Calculated properties

Formula  Case  Functional  Remark  Shortest bond length between an Cl atom of the adsorbate and an Zr atom of the surface [Å]  Shortest bond length between an H atom of the adsorbate and an Zr atom of the surface [Å]  Shortest bond length between an Si atom of the adsorbate and an O atom of the surface [Å]  Largest-magnitude change in Si-Cl bond length on adsorption (signed) [Å]  Largest-magnitude change in Si-H bond length on adsorption (signed) [Å]
SiH<sub>2</sub>Cl<sub>2</sub> adsorbed on the clean m-ZrO<sub>2</sub>(001) surface  coverage 0.93 × 10¹⁴ cm⁻², molecular state  r2SCAN+rVV10  the surface is metastable, as it has a lower form; at best metastable, as a reacted form is lower in r2SCAN+rVV10; a bond of the surface opens  2.68  2.21  1.63  0.277  0.059